{"formula": "m-HfO2", "case": "barium-tungsten pair (BaHf–WHf), charge -1, spin 1/2, about C1 symmetry, nucleus: Hf with 7 O at 2.06 to 2.19 Å, 3.24 Å from the atom with the most spin", "xc": "PBEsol on HSE06 geometries", "integrated spin magnetization in the atom's Voronoi volume [electrons]": 0.006}
{"formula": "3C-SiC", "sg": "F-43m", "case": "vanadium substituting for silicon, 3C polytype, charge 0, spin 1/2, about D2d symmetry, nucleus: V with 4 C at 1.96 Å, part of the defect and with the most spin", "xc": "r2SCAN on HSE06 geometries", "integrated spin magnetization in the atom's Voronoi volume [electrons]": 0.969}